First-principles data

HCHO(ads) on Mo(321)
functional: r2SCAN+rVV10//rev-vdW-DF2
remark: the same calculation in rev-vdW-DF2 missed its lab check
adsorption energy (negative if bound): -2.84 eV
formation energy (against CH4(g), H2O(g) and H2(g)): -0.23 eV

O$_{3}$ adsorbate on a substrate-free MoS$_{2}$ monolayer, molecular adsorption, coverage 0.72 nm⁻²
functional: ωB97M-V//r2SCAN+rVV10
remark: not checked against measurements; at best metastable, as a reacted form is lower in r2SCAN+rVV10
adsorption energy (negative if bound): -0.18 eV